DFT results

C4N3Zr8 [P4_332] by r²SCAN+rVV10 → shear modulus of elasticity 153 GPa, Young modulus 373 GPa
orthorhombic CaHfO3 [Pnma] by r²SCAN → shear modulus of elasticity 101 GPa, Young modulus 253 GPa